## Yb2 Zn17 (R-3m)
r2SCAN results
mean Bader basin volume (Yb): 16.6 Å³
mean Bader basin volume (Zn): 15.4 Å³

## V2B3 (Cmcm)
r2SCAN results
mean Bader basin volume (V): 8.4 Å³
mean Bader basin volume (B): 8.1 Å³

## C10H24CoN2O16S2 (P-1)
r²SCAN+U+rVV10 results
mean Bader basin volume (N): 14.0 Å³
mean Bader basin volume (H): 2.8 Å³
mean Bader basin volume (Co): 9.2 Å³
mean Bader basin volume (C): 9.8 Å³
mean Bader basin volume (O): 16.8 Å³
mean Bader basin volume (S): 5.0 Å³

## Ag2 Ca2 Sc1 (P4/mbm)
r2SCAN results
mean Bader basin volume (Ca): 15.6 Å³
mean Bader basin volume (Sc): 24.9 Å³
mean Bader basin volume (Ag): 37.2 Å³

## Ag1 Ni1 O4 (P-1)
r²SCAN+U results
mean Bader basin volume (Ag): 15.2 Å³
mean Bader basin volume (Ni): 9.1 Å³
mean Bader basin volume (O): 10.0 Å³

## Li1 O2 Rb5 Se1 (P4/mmm)
r²SCAN+rVV10 results
mean Bader basin volume (Rb): 28.8 Å³
mean Bader basin volume (Li): 4.5 Å³
mean Bader basin volume (O): 26.6 Å³
mean Bader basin volume (Se): 49.5 Å³

## Cs2KScBi2 (Ibam)
r²SCAN+rVV10 results
mean Bader basin volume (Cs): 45.7 Å³
mean Bader basin volume (K): 23.5 Å³
mean Bader basin volume (Sc): 15.1 Å³
mean Bader basin volume (Bi): 65.6 Å³

## LiCdScF6 (P-31c)
r2SCAN results
mean Bader basin volume (Li): 2.9 Å³
mean Bader basin volume (Cd): 14.4 Å³
mean Bader basin volume (Sc): 8.1 Å³
mean Bader basin volume (F): 14.6 Å³

## Hf3 Sn2 Zr2 (C2/m)
r2SCAN results
mean Bader basin volume (Hf): 20.1 Å³
mean Bader basin volume (Zr): 18.9 Å³
mean Bader basin volume (Sn): 28.5 Å³

## MnNbO4 (C2/m)
r²SCAN+U results
mean Bader basin volume (Mn): 8.1 Å³
mean Bader basin volume (Nb): 9.7 Å³
mean Bader basin volume (O): 14.6 Å³

## Ga1 Mn2 Pt5 (Pbam)
r2SCAN results
mean Bader basin volume (Mn): 9.7 Å³
mean Bader basin volume (Pt): 17.8 Å³
mean Bader basin volume (Ga): 10.6 Å³

## Ge2 Ru2 Y3 (Pbcm)
r2SCAN results
mean Bader basin volume (Y): 16.2 Å³
mean Bader basin volume (Ru): 24.1 Å³
mean Bader basin volume (Ge): 23.9 Å³

## Au1 Ca5 Ga4 (P4/mmm)
r2SCAN results
mean Bader basin volume (Ca): 14.6 Å³
mean Bader basin volume (Au): 34.5 Å³
mean Bader basin volume (Ga): 33.4 Å³

## Ir1 Sc2 Y1 (Cmcm)
r2SCAN results
mean Bader basin volume (Y): 20.8 Å³
mean Bader basin volume (Sc): 17.2 Å³
mean Bader basin volume (Ir): 37.8 Å³

## rock-salt RbH
r²SCAN+rVV10 results
mean Bader basin volume (Rb): 31.8 Å³
mean Bader basin volume (H): 20.8 Å³

## La4IrPd (P21/m)
r2SCAN results
mean Bader basin volume (La): 27.8 Å³
mean Bader basin volume (Ir): 34.4 Å³
mean Bader basin volume (Pd): 33.4 Å³

## Zr6InAl (Pm-3)
r2SCAN results
mean Bader basin volume (Zr): 20.1 Å³
mean Bader basin volume (In): 28.8 Å³
mean Bader basin volume (Al): 26.0 Å³

## As4 Co2 Hf2 Pd2 Zr1 (Pm)
r2SCAN results
mean Bader basin volume (Hf): 13.8 Å³
mean Bader basin volume (Zr): 13.5 Å³
mean Bader basin volume (Co): 12.6 Å³
mean Bader basin volume (Pd): 18.5 Å³
mean Bader basin volume (As): 20.5 Å³

## Bi2 Ga1 O7 Ta1 (Imma)
r2SCAN results
mean Bader basin volume (Bi): 17.0 Å³
mean Bader basin volume (Ga): 7.4 Å³
mean Bader basin volume (Ta): 9.0 Å³
mean Bader basin volume (O): 13.0 Å³

## NaLiY2Cl8 (Cmmm)
r²SCAN+rVV10 results
mean Bader basin volume (Na): 9.0 Å³
mean Bader basin volume (Li): 3.9 Å³
mean Bader basin volume (Y): 14.0 Å³
mean Bader basin volume (Cl): 33.8 Å³

## In1 Nb3 O24 P6 (R3)
r2SCAN results
mean Bader basin volume (In): 10.9 Å³
mean Bader basin volume (Nb): 8.8 Å³
mean Bader basin volume (P): 2.8 Å³
mean Bader basin volume (O): 16.5 Å³

## rhombohedral BaCN2
r2SCAN results
mean Bader basin volume (Ba): 26.6 Å³
mean Bader basin volume (C): 7.5 Å³
mean Bader basin volume (N): 20.2 Å³

## C6H4Cl2CuN2 (P21/c)
r²SCAN+rVV10 results
mean Bader basin volume (Cu): 10.6 Å³
mean Bader basin volume (C): 10.5 Å³
mean Bader basin volume (N): 18.4 Å³
mean Bader basin volume (H): 5.7 Å³
mean Bader basin volume (Cl): 27.4 Å³

## Cu4 In1 Pd5 (P4/mmm)
r2SCAN results
mean Bader basin volume (Pd): 16.2 Å³
mean Bader basin volume (Cu): 11.2 Å³
mean Bader basin volume (In): 14.7 Å³

## Cl5 In1 K1 Pu1 (P-1)
r²SCAN+U results
mean Bader basin volume (K): 21.9 Å³
mean Bader basin volume (In): 36.0 Å³
mean Bader basin volume (Pu): 20.6 Å³
mean Bader basin volume (Cl): 35.5 Å³

## As3 Ir4 La2 Mg1 (P-4m2)
r2SCAN results
mean Bader basin volume (La): 20.1 Å³
mean Bader basin volume (Mg): 5.6 Å³
mean Bader basin volume (Ir): 22.5 Å³
mean Bader basin volume (As): 17.4 Å³

## Ba7Fe5Ge2O20 (R-3m)
r²SCAN+U results
mean Bader basin volume (Ba): 22.1 Å³
mean Bader basin volume (Fe): 7.2 Å³
mean Bader basin volume (Ge): 7.8 Å³
mean Bader basin volume (O): 13.4 Å³

## H6 Ir1 K4 (Im-3m)
r2SCAN results
mean Bader basin volume (K): 31.6 Å³
mean Bader basin volume (Ir): 20.6 Å³
mean Bader basin volume (H): 16.3 Å³

## CaPt4Bi (F-43m)
r2SCAN results
mean Bader basin volume (Ca): 12.3 Å³
mean Bader basin volume (Pt): 19.6 Å³
mean Bader basin volume (Bi): 21.9 Å³

## Ba1 F7 Zn2 (Cmmm)
r2SCAN results
mean Bader basin volume (Ba): 24.2 Å³
mean Bader basin volume (Zn): 7.7 Å³
mean Bader basin volume (F): 13.1 Å³

## Mg3HfZr3 (P63/m)
r2SCAN results
mean Bader basin volume (Mg): 9.5 Å³
mean Bader basin volume (Hf): 32.1 Å³
mean Bader basin volume (Zr): 32.2 Å³

## Ag2 Au8 Y1 (C2/m)
r2SCAN results
mean Bader basin volume (Y): 13.2 Å³
mean Bader basin volume (Ag): 15.8 Å³
mean Bader basin volume (Au): 19.5 Å³